First-principles data

AlInP2 (P-4m2, No. 115), Ge on the In site
functional: DFT-r2SCAN
Bader charge of the Ge atom (defect charge +1): 0.79 e

clean (110) facet of rutile-structured GeO2, top Ge atom (originally bonded to 5 O) carrying 4 HCOO (the surface has 4 H on its O atoms), 1.43 nm² cell
functional: r²SCAN+rVV10
remark: a state may be metastable; sensitive to the slab's thickness
Bader charge of the Ge atom: 2.55 e
total Bader charge of the ligands: -2.59 e
outward displacement of the Ge atom: 3.25 Å
length of the Ge atom's shortest bond to the surface: 1.82 Å
number of the Ge atom's remaining bonds to the surface: 1